DFT results

According to rev-vdW-DF2//r2SCAN+rVV10, the reaction As (adatom) + Ge (top layer) → As (top layer) + Ge (adatom) (an adatom's exchange into the top layer) on clean Si(001)-2×1 whose outermost atomic layer is Ge (periodic surface cell, 2.36 nm²) (remark: not checked against measurements) has an energy change of the reaction of -0.32 eV and a reaction energy for forming the product at the most favourable site found of -0.40 eV. At the optB88-vdW//r2SCAN+rVV10 level, the reaction [C5H15N2Si]* + Ru(tmm)(CO)3 → [C5H15N2Si]Ru(tmm)(CO)2* + CO (Ru(tmm)(CO)3 = tricarbonyl(trimethylenemethane)ruthenium) at a full inhibitor layer of tris(dimethylamino)(methyl)silane (bound by SiMe(NMe2)3 + H* → SiC5H15N2* + C2H7N; 1.4 per nm²), less one molecule per cell, on amorphous SiO2 with 4.1 OH per nm² (1.45 nm² cell) (remark: not checked against measurements; one patch of a glass that a learned potential made; the slab has a lower form) shows a reaction energy before product desorption, relative to the separated reactants of 0.56 eV and a reaction energy between isolated reactants and isolated products of 0.91 eV. At the rev-vdW-DF2//r2SCAN+rVV10 level, the reaction N-H* + SiH2(NEt2)2 → N-SiH(NEt2)2* + H2 (SiH2(NEt2)2 = bis(diethylamino)silane) on a-Si3N4 with an areal density of 4.3 per nm² for NH2 and 4.3 per nm² for NH (simulation cell cross-section 2.33 nm²) (remark: not checked against measurements; its edge-sharing tetrahedra may be unusually reactive; one patch of a glass that a learned potential made; the slab has a lower form) shows a reaction energy before product desorption, relative to the separated reactants of -0.80 eV, a reaction energy between isolated reactants and isolated products of -0.72 eV, an E(separated products) − E(separated reactants), with the surface annealed of -1.25 eV and a desorption energy E_des of the gas-phase product of 0.09 eV. According to rev-vdW-DF2, the reaction Al(N(CH3)2)3* → Al(N(CH3)2)2* + N(CH3)2* on Al-terminated Al3Ta(110) (remark: this method puts whole depositions too far uphill) has a reaction energy relative to isolated adsorbed species, without coadsorbate interactions of -0.07 eV. According to optB88-vdW//rev-vdW-DF2, the surface reaction MoO2Br2(ads) + H(ads) → MoO2Br(ads) + HBr(ads) on Mo(111) (remark: this method puts whole depositions too far uphill) has a reaction energy relative to isolated adsorbed species, without coadsorbate interactions of 1.87 eV. At the optB88-vdW//rev-vdW-DF2 level, the reaction CH2CH* → CH2C* + H* on Al/Co-terminated CoAl(110) (remark: not checked against measurements) shows a reaction energy relative to isolated adsorbed species, without coadsorbate interactions of -0.47 eV. According to r2SCAN+rVV10, the reaction IMe → C5H7N2* + H* (by C-H scission, on the surface's metal atoms; IMe = 1,3-dimethylimidazol-2-ylidene) on bare TiN(100) surface (simulation cell cross-section 1.16 nm²) (remark: not checked against measurements) has a reaction energy before product desorption, relative to the separated reactants of -1.42 eV. At the rev-vdW-DF2//r2SCAN+rVV10 level, the reaction O-H* + O-GaMe2* → (O)2GaMe* + CH4 (later ligand exchange; following O-H* + GaMe3 → O-GaMe2* + CH4; the grafted Ga is bonded to one O and one OH of the surface) on hydroxyl-covered β-Ga2O3(010) surface bearing 5.8 terminal and 5.8 bridging OH groups nm⁻² (periodic surface cell, 1.37 nm²) (remark: not checked against measurements) shows an energy change of reaction, final state = separated products of -0.26 eV, an energy of reaction to the separated products, best of the sites examined of -0.41 eV, an E_rxn, adsorbed final state, no desorption of -0.50 eV and a desorption energy E_des (gaseous product) of 0.24 eV. According to PBE0-D3(BJ) on r2SCAN+rVV10 geometries, the reaction Ta-O + H2O → Ta-OH + H-O of one molecule with one Ta-O bond in Ta2O5 (amorphous) (at a typical 2.07 Å bond making Ta–O–Ta angles of 106° and 106°, target Ta bonded to 6 O, leaving O to 3 Ta) (remark: the same calculation in r2SCAN+rVV10 missed its lab check on reaction energies; a learned potential made the glass; other bonds change too; the search is unsure in glasses with a metal; the attacked bond doesn't fully break) has an energy change on reaction, starting from the free gas and the gas-free glass (negative when favoured) of 0.47 eV. At the RPBE//rev-vdW-DF2 level, the reaction CNH2* → NH2* + C* on Ni/Si-terminated NiSi(111) (remark: not checked against measurements; the surface itself rearranges) shows a reaction energy relative to isolated adsorbed species, without coadsorbate interactions of -0.58 eV. At the RPBE//rev-vdW-DF2 level, the reaction Rh(EtCp)(chd)* → Rh(chd)* + (EtCp)* on Rh(111) (chd: 1,3-cyclohexadiene) (remark: this method puts whole depositions too far uphill) shows a reaction energy relative to isolated adsorbed species, without coadsorbate interactions of -1.63 eV. According to optB88-vdW//rev-vdW-DF2, the reaction Ti(N(CH3)2)3* → Ti(N(CH3)2)2* + N(CH3)2* on Si-terminated C49-TiSi2(021) (axes a < c < b) (remark: this method puts whole depositions too far uphill) has a reaction energy relative to isolated adsorbed species, without coadsorbate interactions of -0.58 eV. According to r2SCAN+rVV10, the reaction O-H* + MoO2Cl2 → O-MoO2Cl* + HCl at a full inhibitor layer of (dimethylamino)trimethylsilane (bound by SiMe3(NMe2) + H* → SiC3H9* + C2H7N; 3.0 per nm²) on m-ZrO2(-111) hydroxylated with 4.5 bridging OH nm⁻² (simulation cell cross-section 1.33 nm²) (remark: not checked against measurements) has a reaction energy between isolated reactants and isolated products of 0.33 eV. At the ωB97M-V//r2SCAN+rVV10 level, the reaction O-H* + Ru(EtCp)(NC4H4) → O-Ru(EtCp)* + pyrrole (Ru(EtCp)(NC4H4) = (ethylcyclopentadienyl)(pyrrolyl)ruthenium) on amorphous Al2O3 with 7.2×10¹⁴ OH/cm² (simulation cell cross-section 1.11 nm²) (remark: not checked against measurements; one patch of a glass that a learned potential made; the slab has a lower form) shows a reaction energy before product desorption, relative to the separated reactants of -0.48 eV, a reaction energy between isolated reactants and isolated products of -0.25 eV and a desorption energy E_des of the gas-phase product of 0.23 eV. At the RPBE//rev-vdW-DF2 level, the reaction NH3* + F* → NH2* + HF* on Al/Ni-terminated NiAl(110) (remark: not checked against measurements) shows a reaction energy relative to isolated adsorbed species, without coadsorbate interactions of 1.25 eV. According to rev-vdW-DF2, the reaction SiHI3* → SiHI2* + I* on Si-terminated MnP-type RhSi(011) (axes b < a < c) (remark: not checked against measurements) has a reaction energy relative to isolated adsorbed species, without coadsorbate interactions of -1.78 eV.